Calculations on bis(dimethylamino)dimethylsilane adsorbed on a-SiO$_{2}$ with an OH site density of 4.1 sites/nm² (in-plane cell area 1.45 nm², pressure of the gas 10 Pa) with transition-state theory on HSE06-D3(BJ)//r2SCAN+rVV10 (remark: not checked against measurements; one patch of a glass that a learned potential made; the slab has a lower form) yield a common logarithm of the fraction of sites occupied by the intact molecule at equilibrium at 250 °C, disregarding reactions of -4.3. Calculations on HfCl4 adsorbed on a full inhibitor layer of aniline (bound by aniline + OH* → C6H6N* + H2O; 4.2 per nm²), less one molecule per cell, on amorphous HfO2 with 6.7 OH per nm² (1.19 nm² cell, gas at 10 Pa) with transition-state theory on ωB97M-V//r2SCAN+rVV10 (remark: not checked against measurements; it binds more strongly between the inhibitors; one patch of a glass that a learned potential made; rates may be too high at low temperature; with estimated vibrations) yield a common logarithm of the fraction of sites occupied by the intact molecule at equilibrium at 250 °C, disregarding reactions of -5.5. With transition-state theory on rev-vdW-DF2//r2SCAN+rVV10, we obtain for methoxo(methyl)bis(methylcyclopentadienyl)hafnium adsorbed on a full inhibitor layer of acetic acid (bound by AcOH → C2H3O2* + ½ H2; 7.4 per nm²) on clean W(110) surface (in-plane cell area 1.48 nm², pressure of the gas 10 Pa) (remark: not checked against measurements; its electronic state is in doubt; with estimated vibrations) a common logarithm of the fraction of sites occupied by the intact molecule at equilibrium at 250 °C, disregarding reactions of -10.6. Calculations on MoO2Cl2 adsorbed on a full inhibitor layer of phenol (bound by phenol + OH* → C6H5O* + H2O; 3.6 per nm²) on a-Al$_{2}$O$_{3}$ with an OH site density of 7.2 sites/nm² (in-plane cell area 1.11 nm², pressure of the gas 10 Pa) with transition-state theory on optB88-vdW//r2SCAN+rVV10 (remark: not checked against measurements; one patch of a glass that a learned potential made; the slab has a lower form; with estimated vibrations) yield a common logarithm of the fraction of sites occupied by the intact molecule at equilibrium at 400 °C, disregarding reactions of -8.2. Calculations on tetrakis(dimethylamido)hafnium adsorbed on a full inhibitor layer of iodoethane (bound by EtI → C2H4* + I* + ½ H2; 2.5 per nm²) on bare Ru(0001) (1.57 nm² cell, gas at 10 Pa) with transition-state theory on r2SCAN+rVV10 (remark: not checked against measurements; with estimated vibrations) yield a common logarithm of the fraction of sites occupied by the intact molecule at equilibrium at 250 °C, disregarding reactions of -6.4. With transition-state theory on rev-vdW-DF2//r2SCAN+rVV10, we obtain for HfI4 adsorbed on a full inhibitor layer of butanal (bound by butanal → C4H8O*; 0.9 per nm²) on amorphous Si3N4 with 4.3 NH2 and 4.3 NH per nm² (1.16 nm² cell, gas at 10 Pa) (remark: not checked against measurements; one patch of a glass that a learned potential made; the slab has a lower form; with estimated vibrations) a common logarithm of the fraction of sites occupied by the intact molecule at equilibrium at 250 °C, disregarding reactions of -1.0. Calculations on tricarbonyl(cycloheptatriene)molybdenum adsorbed on a full inhibitor layer of acetic acid (bound by AcOH → C2H3O2* + ½ H2; 5.6 per nm²), less one molecule per cell, on bare TiN(100) (1.78 nm² cell, gas at 10 Pa) with transition-state theory on r2SCAN+rVV10 (remark: not checked against measurements; with estimated vibrations) yield a common logarithm of the fraction of sites occupied by the intact molecule at equilibrium at 250 °C, disregarding reactions of -4.7. Calculations on MoCl5 adsorbed on a full inhibitor layer of acetic acid (bound by AcOH → C2H3O* + O* + ½ H2; 3.9 per nm²), less one molecule per cell, on clean Mo(110) surface (in-plane cell area 1.54 nm², pressure of the gas 10 Pa) with transition-state theory on optB88-vdW//r2SCAN+rVV10 (remark: not checked against measurements; with estimated vibrations) yield a common logarithm of the fraction of sites occupied by the intact molecule at equilibrium at 400 °C, disregarding reactions of 0.0.